formula & space group & method & alloy formation enthalpy from the P$\bar{6}$m2 parent compounds Fr$_{2}$ZnCdAs$_{2}$ and Fr$_{2}$ZnCdSb$_{2}$ [meV/atom] \\
\hline
monoclinic ordered FrZn$_{0.5}$Cd$_{0.5}$Sb$_{0.5}$As$_{0.5}$ & #8 & LC-ωPBE & 8.793 \\